DFT results

| Compound | System | Theory | Remark | Initial-state O 1s binding-energy shift (relative to its element's mean in the defect-free film) [eV] | Initial-state O 1s binding-energy shift (relative to the same atom without the defect) [eV] |
|---|---|---|---|---|---|
| amorphous InGaZnO4 | O atom (bonded to 1 In and 3 Zn; 3.54 Å from the defect) at an O vacancy (charge +2; the missing O was bonded to 2 Ga and 1 Zn; nearest metals Zn at 1.8 Å, Ga at 2.2 Å, Ga at 2.3 Å, Zn at 2.9 Å and Zn at 3.4 Å) | r2SCAN | not checked against measurements; a learned potential made the glass; without the cell's charged background, about 0.2 eV higher per unit of positive charge; with the core hole its sign may differ | -0.47 | -0.36 |
| amorphous In-Ga-Zn oxide (In:Ga:Zn = 1:3:2) | O atom (bonded to 1 In, 1 Ga and 1 Zn; 3.89 Å from the defect) at an O vacancy (charge +2; the missing O was bonded to 2 In, 1 Ga and 1 Zn; nearest metals In at 2.1 Å, Ga at 2.2 Å, Zn at 2.5 Å, Zn at 3.6 Å and In at 3.6 Å) | r2SCAN | not checked against measurements; a learned potential made the glass; without the cell's charged background, about 0.2 eV higher per unit of positive charge; with the core hole its sign may differ | -0.23 | -0.10 |
| amorphous multicomponent oxide with In, Ga and Zn cations in a mole ratio of 4:2:3 | O atom (bonded to 3 In and 1 Zn; 3.65 Å from the defect) at an O vacancy (charge +2; the missing O was bonded to 2 In, 1 Ga and 1 Zn; nearest metals Zn at 2.0 Å, In at 2.2 Å, Ga at 2.3 Å, In at 2.6 Å and Zn at 3.1 Å) | r2SCAN | not checked against measurements; a learned potential made the glass; without the cell's charged background, about 0.2 eV higher per unit of positive charge; with the core hole its sign may differ | -0.21 | -0.29 |
| amorphous multicomponent oxide with In, Ga and Zn cations in a mole ratio of 2:2:1 | O atom (bonded to 3 In and 1 Ga; 3.41 Å from the defect) at interstitial H (charge -1; as H on metal; nearest metals Ga at 1.5 Å, Ga at 2.5 Å, In at 2.6 Å, In at 3.0 Å and In at 3.1 Å) | r2SCAN | not checked against measurements; a learned potential made the glass; usually not the lowest form at this charge; includes a lasting rearrangement of the glass; without the cell's charged background, about 0.2 eV higher per unit of positive charge; with the core hole its sign may differ | -0.08 | -0.08 |
| amorphous In-Ga-Zn oxide (In:Ga:Zn = 4:1:1) | O atom (of a hydroxyl; neighbours Ga at 1.84 Å (which has 4 O), In at 2.20 Å (6 O); H at 0.967 Å; 0.97 Å from the defect) at interstitial H (charge -1; as a hydroxyl; nearest metals Ga at 2.5 Å, Zn at 2.7 Å, In at 2.7 Å, Zn at 3.1 Å and In at 3.2 Å) | r2SCAN | not checked against measurements; a learned potential made the glass; it may ionize in a larger cell; metals trap two of the electrons, and in HSE06 such forms are almost never as stable as charge +1; without the cell's charged background, about 0.2 eV higher per unit of positive charge; with the core hole its sign may differ | 0.97 | 1.23 |
| amorphous multicomponent oxide with In, Ga and Zn cations in a mole ratio of 5:1:3 | O atom (bonded to 2 In and 1 Zn; 1.66 Å from the defect) at interstitial H (charge -1; as a hydroxyl; nearest metals Zn at 2.7 Å, In at 2.8 Å, In at 2.8 Å, In at 2.8 Å and Zn at 2.9 Å) | r2SCAN | not checked against measurements; a learned potential made the glass; it may ionize in a larger cell; metals trap two of the electrons, and in HSE06 such forms are almost never as stable as charge +1; includes a lasting rearrangement of the glass; without the cell's charged background, about 0.2 eV higher per unit of positive charge; with the core hole its sign may differ | -0.26 | 0.30 |